DFT results

When the (110) surface of B2 TiOs (space group Pm-3m) is calculated with r²SCAN (remark: on (110), with the saddle 0.51 eV below the gas), the r2SCAN activation energy for H2O dissociation from the gas phase is 0.00 eV. We ran r²SCAN+rVV10 on antiperovskite trisodium oxybromide and found that its mass per unit volume is 2.98 g/cm^3, its formation energy with respect to competing phases is -7 meV/atom and its atomization energy per atom is 3.12 eV per atom. When ScAg2In (space group Fm-3m) is calculated with r²SCAN+rVV10, the enthalpy of formation is -0.35 eV per atom. We ran r²SCAN+rVV10 on K2Pb2Te3 (space group I213) and found that its shear elastic modulus is 12 GPa and its Young's modulus is 30 GPa. When CoIn3(111) (space group P4_2/mnm, no. 136) is calculated with BEEF-vdW, on RPBE's structures, the energy of adsorption Ead of hydrogen at the BEEF-vdW level is -0.17 eV, the adsorption energy ΔE_ads of OH calculated with the BEEF-vdW functional is -0.30 eV and the BEEF-vdW adsorption energy of H relative to that of OH is 0.13 eV. We ran r²SCAN on SrAcRh(013) (space group Pmmn, no. 59) and found that its WF is 2.29 eV. We ran r²SCAN+rVV10 on the (230) surface of Cd4Se3S (space group Pmn21) and found that its surface energy γ is 0.46 J m-2. When Rb2AgVTe4 (space group Fddd, no. 70) is calculated with r²SCAN, the enthalpy of formation is -0.74 eV per atom. When Y3ScO6 (space group R-3, no. 148) is calculated with r²SCAN, the ε∞ is 3.86, the minimum optical phonon frequency at q = 0 is 108 1/cm and the ω_max(Γ) with LO–TO splitting is 652 1/cm. We ran r²SCAN on LaPa15N16 (space group Im-3m, no. 229) and found that its magnetization M is 0.00 μ_B/atom. We ran r²SCAN+rVV10 on Ag2SnSe3(110) (space group Cc, no. 9) (remark: may be polar) and found that its surface energy γ is 0.47 J m-2. When interstitial He in Mo5B3 (space group I4/mcm) is calculated with r²SCAN, the binding energy of a single interstitial He atom is -5.13 eV, the ΔV_rel(He_i) is 5.0 Å3 and the Δμ_tot of the cell upon incorporation of a single He atom is 0.00 Bohr magnetons. When V6O11 (space group P-1) is calculated with r²SCAN+U+rVV10, the calculated minimum direct band gap is 0.43 eV. We ran r²SCAN on YZr2N3 (space group P-3m1, no. 164) and found that its intrinsic resistivity at 300 K is 19.1 μΩ cm. When SrLa2Ta2N6 (space group I4/mmm, no. 139) is calculated with r²SCAN, the magnetization M is 0.00 μ_B/atom. When rocksalt europium monoxide is calculated with r²SCAN, the magnetization M is 3.49 μ_B/atom. As measured, it has a saturation moment per atom of 3.45 μB. When AuCN (gold(I) cyanide) (space group P6mm, no. 183) is calculated with r²SCAN+rVV10, the calculated energy gap is 1.00 eV. We ran r²SCAN on MoPt2(015) (space group Immm, no. 71) and found that its WF is 5.19 eV. When Bi2Mn13Al4Si2O28 (space group C2/m, no. 12) is calculated with r²SCAN+U, the surface V_O formation energy is 5.78 eV. We ran r²SCAN+rVV10 on half-Heusler ScRhTe(210) and found that its surface energy γ is 1.44 J m-2. When BaCuO2 (barium cuprate) (space group Cmcm, no. 63) is calculated with r²SCAN, the bulk modulus K is 80 GPa. Experiment gives BaCuO2 (Im-3m) a bulk modulus of 114 GPa. We ran r²SCAN+rVV10 on the (001) surface of AgZn2GaS4 (space group I-42m) and found that its surface energy γ is 0.77 J m-2. When Nd3WO6(BO3) (space group P63) is calculated with DD-r²SCANH (remark: 4f levels left out), the calculated energy gap is 5.86 eV. When MgPd14Pt (space group P4/mmm) is calculated with r²SCAN, the enthalpy of formation is -0.14 eV per atom.